With PBE0-D3(BJ), we obtain for gaseous Hf(SiMe3)(OMe)3 a central-atom-to-ligand Hf-Si distance of 2.746 Å, a central-atom-to-ligand Hf-O distance of 1.906 Å, an intrinsic atomic orbital (IAO) charge of the central Hf atom of 1.35 e and an atoms-in-molecules (AIM) charge of the central Hf atom of 2.38 e.
With ωB97X-D3(BJ), we obtain for the gas-phase formation of Hf(SiH3)I3 and SiH3I from HfI4 and Si2H6 by silylation a distance between the newly bonded Hf and Si atoms in the first product of 2.68 Å, a Mayer bond order of the new Hf-Si bond in the first product of 1.00, a charge on Hf in the first product from Hirshfeld population analysis of 0.40 e, a Si-I bond length in the second product (bond formed by the reaction) of 2.42 Å, a Mayer bond order of the new Si-I bond in the second product of 1.14 and a q_Hirshfeld(Si) in product 2 of 0.28 e.